Simulation summary

compound  space group  case  method  remark  result
GeTe  -  (11-20) film, about 13 Å thick  HSE06  -  ionization potential 5.07 eV
niobium disulfide  P6$_{3}$/mmc, #194  -  optB88-vdW  doubtful  N(E) within ~0.4 eV of E$_{F}$ 0.686 states/eV per atom